RuCoNi [P3m1], (11-20) surface plane, 3.8 Å thick film by vdW-DF-cx (remark: doubtful: it includes the strain energy of another functional's geometry) → specific surface energy 3.25 J/m2
ThGeTe [I4/mmm], (100) surface plane, 4.2 Å thick film by DFT-PBEsol (remark: doubtful: the cells may differ in a second way, such as a distortion that only some of them made, so their differences needn't come from the stated change) → specific surface energy 0.96 J/m2
YSc2In2N5 [Imm2], (010) surface plane, 9.4 Å thick film by DFT-PBE → specific surface energy 0.87 J/m2
Ti2CN [P4/mmm], (110) surface plane, 10.6 Å thick film by DFT (LDA) (remark: doubtful: it includes the strain energy of another functional's geometry) → specific surface energy 1.86 J/m2
h-MgO [P63/mmc], (11-20) surface, 5.2 Å film by MACE-MPA-0 (machine-learned potential) → specific surface energy 1.11 J/m2; vs experimental value: MgO (Fm-3m): mean surface energy 1 J/m² (298 K, in vacuum)
BaGa2As2 [P21/c], (010) surface, 10.1 Å film by DFT-PBE → specific surface energy 0.74 J/m2
ordered In0.8Al0.2Sb [Imm2], (100) surface plane, 9.1 Å thick film by DFT-PBEsol → specific surface energy 0.47 J/m2
TiN, (001) surface plane, 8.4 Å thick film by PET-OMat-S (machine-learned potential) → specific surface energy 1.10 J/m2
CrN [P-6m2], (11-20) surface, 5.3 Å film by DFT-PBE (remark: doubtful: it includes the strain energy of another functional's geometry) → specific surface energy 2.51 J/m2
ordered Cd0.2Zn0.8S0.8Se0.2 [R3m], (11-20) surface plane, 3.9 Å thick film by DFT-PBEsol → specific surface energy 0.37 J/m2
rutile SnO2 [P4_2/mnm], (001) surface plane, 6.4 Å thick film by revTPSS (remark: doubtful: it includes the strain energy of another functional's geometry) → specific surface energy 1.87 J/m2
CoPd [C2/m], (001) surface plane, 4.4 Å thick film by DFT-PBEsol → specific surface energy 2.14 J/m2
wurtzite AlSb [P63mc], (10-10) surface, 15.1 Å film by PET-OMat-S (machine-learned potential) → specific surface energy 0.48 J/m2
SiGe2N4 [P2_1/m], (010) surface plane, 7.6 Å thick film by PET-OMAD-S (machine-learned potential) → specific surface energy 2.30 J/m2
L12 Pd3Fe [Pm-3m], (111) surface plane, 8.8 Å thick film by DFT-PBEsol → specific surface energy 1.73 J/m2
CoCuSi2 [Pmn2_1], (010) surface plane, 10.4 Å thick film by rSCAN (remark: doubtful: it includes the strain energy of another functional's geometry) → specific surface energy 1.88 J/m2
FeB-type TiSi [Pnma], (001) surface, 9.9 Å film by DFT-PBE (remark: doubtful: it includes the strain energy of another functional's geometry) → specific surface energy 2.38 J/m2
alpha-Ga2O3 [R-3c], (0001) surface plane, 6.7 Å thick film by optB86b-vdW (remark: doubtful: it includes the strain energy of another functional's geometry) → specific surface energy 1.28 J/m2
ordered Sc0.6In0.4N [I4/mmm], (110) surface plane, 4.6 Å thick film by DFT-PBE → specific surface energy 0.90 J/m2
rock-salt ScS [Fm-3m], (110) surface plane, 5.5 Å thick film by DFT (LDA) (remark: doubtful: it includes the strain energy of another functional's geometry) → specific surface energy 1.29 J/m2
W2Re [Fmmm], (001) surface plane, 6.6 Å thick film by PET-OMat-S (machine-learned potential) → specific surface energy 3.21 J/m2
VCoSi [Pnma], (010) surface plane, 5.3 Å thick film by DFT-r2SCAN (remark: doubtful: it includes the strain energy of another functional's geometry) → specific surface energy 3.19 J/m2
body-centered cubic K, (110) surface plane, 14.8 Å thick film by MACE-MPA-0 (machine-learned potential) → specific surface energy 0.06 J/m2; vs experimental value: K (bcc, Im-3m): mean surface energy 0.149 J/m²
In [Im-3m], (001) surface, 9.3 Å film by PET-OMat-S (machine-learned potential) → specific surface energy 0.37 J/m2; vs experimental value: In (I4/mmm): mean surface energy 0.63 J/m² (generally measured just below melting point)
GaAlAsBi [R3m], (11-20) surface plane, 6.3 Å thick film by PET-OMat-S (machine-learned potential) → specific surface energy 0.38 J/m2
BaSnS2 [P2_1/c], (010) surface plane, 12.0 Å thick film by DFT-r2SCAN (remark: doubtful: it includes the strain energy of another functional's geometry) → specific surface energy 0.24 J/m2
TiPtSi2 [Pmn2_1], (010) surface plane, 16.4 Å thick film by DFT-r2SCAN (remark: doubtful: it includes the strain energy of another functional's geometry) → specific surface energy 1.71 J/m2
Sr2MgH6 [P-3m1], (10-10) surface, 18.7 Å film by PBE+D3(BJ) (remark: doubtful: it includes the strain energy of another functional's geometry) → specific surface energy 0.90 J/m2
Mo4GaS8 [F-43m], (001) surface, 14.5 Å film by SevenNet-0 (machine-learned potential) → specific surface energy 0.34 J/m2
Cs3HF2 [Immm], (001) surface plane, 6.4 Å thick film by DFT-r2SCAN → specific surface energy 0.33 J/m2
L12 TiCo3, (111) surface plane, 4.1 Å thick film by DFT-PBE (remark: doubtful: it includes the strain energy of another functional's geometry) → specific surface energy 2.26 J/m2
CuPt-ordered Ga2PAs [R3m], (11-20) surface, 11.8 Å film by PBEsol+D3(BJ) (remark: doubtful: it includes the strain energy of another functional's geometry) → specific surface energy 1.09 J/m2